α-cristobalite SiO2(101) with 4.9 single silanols per nm², loss peak (mostly the O-H stretch of OH bonded to Hf and Si) in the infrared difference spectrum (after less before, reacting groups only, field normal to the surface, 20 cm-1 line width) of the step Hf-O-H* + GaMe3 → Hf-O-GaMe2* + CH4 (earlier: HfCl4 binds at O-H and loses Cl as HCl, then H2O replaces the grafted group's Cl with OH, releasing HCl (three times)), 1.6 nm² cell; r2SCAN+rVV10 (remark: such values missed their lab check in r2SCAN+rVV10; the product may have lower forms); wave number (harmonic): 3693 1/cm